DFT results

LDA gives monoclinic AsGePZn (Cc) a mean electron effective mass of 0.05 m_e.
r2SCAN predicts that monoclinic CN5Nb4Ta2 (C2/m) has a formation energy of -1.20 eV/atom.